DFT results

formula  symmetry  case  method  remark  result
gaseous PtBr4⁺  -  quartet, cation of: platinum tetrabromide  ωB97X-D3(BJ)  a ground state's spin is unsure  zero-point energy 0.093 eV; lowest harmonic wavenumber 43 cm-1; highest harmonic wavenumber 299 cm-1
Ru(chd)(CO)3 adsorbed on Ru(0001)  -  chd: 1,3-cyclohexadiene  r²SCAN+rVV10//rev-vdW-DF2  the same calculation in rev-vdW-DF2 missed its lab check  adsorption energy (negative if bound) -4.39 eV; formation energy (against Ru(s), CH4(g), H2O(g) and H2(g)) 9.20 eV
TiAl  P4/mmm  free-standing 0.63 nm diameter [001] nanowire, indices of the four-atom cell, 8 atoms per repeat, as Al4Ti4  DFT (r2SCAN)  this method missed its lab check on elements' work functions; magnetic here, unlike the bulk, perhaps spuriously  work function 3.57 eV
bare TiC(100)  -  reaction MoCl5 → MoCl4* + Cl*, 1.21 nm² cell  RPBE//r²SCAN+rVV10  not checked against measurements  reaction energy (from the separated reactants to the adsorbed products) -2.23 eV
conversion of Ta(NH)F3* to Ta(HF)NF2* on N-terminated ε-TaN(10-11)  -  -  rev-vdW-DF2  this method missed its lab check; a lower path, on which other bonds change too, may exist; the barrier may be too low, as DFT didn't follow the whole path; a much lower path may exist  activation barrier from the adsorbed reactant 2.40 eV
h-BN  P6_3/mmc  Mg-for-B substitution, at the measured lattice, charge -1, atom: N with 3 B at 1.47 Å and 1 Mg at 2.23 Å, 2.2 Å from the defect  r²SCAN ΔSCF  such values missed their lab check  core-level N 1s binding-energy shift (relative to the perfect crystal) 0.32 eV; initial-state part of the N 1s shift (relative to the perfect crystal) 0.38 eV; final-state (screening) part of the N 1s shift (relative to the perfect crystal) -0.06 eV
GaN  P63mc  wurtzite structure, in shear on (11-20) along [0001], other stresses relaxed  DFT (r2SCAN)  -  strain normal to the plane (at 1.4% shear strain) 0.0 %; strain normal to the plane (at 3.5% shear strain) -0.1 %; strain normal to the plane (at 7% shear strain) -0.2 %; strain normal to the plane (at 10.5% shear strain) -0.5 %; strain normal to the plane (at 14% shear strain) -0.9 %; strain normal to the plane (at 17.5% shear strain) -1.4 %
hydrogenated amorphous silicon carbide (SiC:H) with 42% H (modelled as Si40C44H60)  -  one Ar atom, at one cell's lowest site, centred 2.3 Å from the nearest atom of the undisturbed glass, closest contact Ar to H 2.39 Å, at rest  r²SCAN+rVV10  the glass is a bond-switching model  Bader charge of Ar -0.02 e; largest displacement of an atom of the glass 0.24 Å; strain energy of the glass 0.05 eV